| crystal | symmetry | system | functional | remark | ⁹¹Zr anisotropic hyperfine coupling constant b (A∥ = a + 2b) [MHz] |
|---|---|---|---|---|---|
| monoclinic ZrO2 | P21/c | Ga on Zr's site next to a vacancy of O, charge +2, spin 1/2, on the O site with 3 Zr at a mean 2.09 Å, about C1 symmetry, nucleus: Zr with 7 O at 2.03 to 2.68 Å, 2.68 Å from the atom with the most spin | PBEsol on HSE06 geometries | the isotropic part lacks core polarization | 0.17 |
| HfZrO4 | Pc | Al on Zr's site next to W on Hf's site, polar orthorhombic phase, Hf and Zr in alternate (001) planes, charge +2, spin 1/2, about C1 symmetry, nucleus: Zr with 7 O at 2.05 to 2.53 Å, 2.53 Å from the atom with the most spin | HSE | the isotropic part lacks core polarization | -0.71 |